- a single Mo adatom on Cu(100) with Si in a quarter of its top layer: r2SCAN+rVV10 (remark: this method missed its lab check on metal adatoms; the adatom is metastable, as it's lower once it enters or rearranges the surface; functionals disagree on its spin; the added element's arrangement is assumed) adsorption energy from the free atom (negative if bound) -2.760 eV
- single W adatom on the W_0.75Al_0.25 surface alloy on W(110) (alloyed in the top layer only): r2SCAN+rVV10 (remark: this method missed its lab check on metal adatoms; the added element's arrangement is assumed) adsorption energy from the free atom (negative if bound) -6.543 eV
- single Ru adatom on 0.25 ML O/Ru(0001): DFT (PBEsol) (remark: the same calculation in r2SCAN+rVV10 missed its lab check on metal adatoms; the adatom is metastable, as it's lower once it enters or rearranges the surface; the added element's arrangement is assumed) adsorption energy from the free atom (negative if bound) -5.487 eV